First-principles data

r2SCAN-D4//PBE0-D3(BJ) run on gas-phase reaction BiPh3 + NH3 → BiPh2(NH2) + C6H6 (remark: not checked against measurements) finished: reaction enthalpy at 298 K = -5.3 kJ/mol
r2SCAN-D4//ωB97X-D3(BJ) run on the gas-phase ligand exchange RhCl3 + AlH3 → RhHCl2 + AlH2Cl (remark: not checked against measurements; a ground state's spin is unsure) finished: reaction enthalpy at 298 K = -189.0 kJ/mol
PBE0-D3(BJ) run on the gas-phase reaction Zn(N(CH3)2)(C2H5) → ZnH(N(CH3)2) + C2H4 (remark: not checked against measurements) finished: reaction enthalpy at 298 K = 114.9 kJ/mol, reaction entropy at 298 K and 1 bar = 130 J/(mol K)
RPBE//PBE0-D3(BJ) run on gas-phase reaction SiI3OCH(CH2N(CH3)2)(CH3) → SiI2OCH(CH2N(CH3)2)(CH3) + I finished: reaction enthalpy at 298 K = 210.8 kJ/mol
r2SCAN+rVV10//PBE0-D3(BJ) run on gas-phase reaction Pt(acac)2 → Pt(acac)(CH3) + CH3C(O)CHCO, acac: acetylacetonate (remark: not checked against measurements) finished: reaction enthalpy at 298 K = 314.5 kJ/mol
CCSD(T)//ωB97X-D3(BJ) run on the gas-phase silylation AlCl3 + SiH4 → Al(SiH3)Cl2 + HCl (remark: not checked against measurements) finished: reaction enthalpy at 298 K = 141.8 kJ/mol
CCSD(T)//ωB97X-D3(BJ) run on gas-phase reaction SiH₂Cl₂ + HI → SiHCl₂I + H₂ finished: reaction enthalpy at 298 K = -61.6 kJ/mol
PBE0-D3(BJ)//ωB97X-D3(BJ) run on gas-phase reaction Al(CH3CH(CH3)O)(CH3)2 + SiH3OSiOSiH3 → Al(Si(CH3)(OSiH3)2)(CH3CH(CH3)O)(CH3), second reactant: a molecular model of a twofold Si, which is a silylene; surface modeled: silica (remark: not checked against measurements; the new group bends back onto the metal, which a surface may not allow) finished: reaction enthalpy at 298 K = -152.5 kJ/mol
PBE0-D3(BJ)//ωB97X-D3(BJ) run on the gas-phase oxidative addition CoCp(CO) + Si2H6 → Co(SiH3)2Cp(CO) (remark: the same calculation in ωB97M-V missed its lab check on transition metals' reaction enthalpies) finished: reaction enthalpy at 298 K = -107.9 kJ/mol
r2SCAN-D4//PBE0-D3(BJ) run on gas-phase reaction AlHI2 → AlI + HI (remark: the same calculation in ωB97M-V missed its lab check) finished: reaction enthalpy at 298 K = 217.5 kJ/mol
ωB97M-V//ωB97X-D3(BJ) run on gas-phase addition of HCl to MoO₂I₂ to form MoO(OH)ClI₂ (remark: not checked against measurements) finished: reaction enthalpy at 298 K = 5.0 kJ/mol, Gibbs energy of reaction at 100 °C and 1 bar = 55.8 kJ/mol, Gibbs energy of reaction at 200 °C and 1 bar = 69.5 kJ/mol, Gibbs energy of reaction at 300 °C and 1 bar = 83.2 kJ/mol, Gibbs energy of reaction at 400 °C and 1 bar = 96.7 kJ/mol
r2SCAN-D4//PBE0-D3(BJ) run on the gas-phase reaction SiH3(NiPr2) + HF → SiH3F + HNiPr2 (remark: not checked against measurements) finished: reaction enthalpy at 298 K = -90.7 kJ/mol